We ran a mean-field microkinetic model on rev-vdW-DF2 (worse than guessing on published processes) on thermal ALD of Rh on Rh(211) from Rh(EtCp)(cod), then H2O (doses: 10 Pa for 2 s then 100 Pa for 10 s, with 5 s purges, cod: 1,5-cyclooctadiene) (remark: this model missed its lab check; every site acts as a step edge in the model; the precursor already loosens a ligand as it lands; the model has no sink for the precursor's carbon, so any that stays limits growth; no growth of Rh; that may be false, as this functional puts deposition too far uphill) and found that its net growth per cycle of rhodium at a deposition temperature of 200 °C is 0.00 atoms/nm².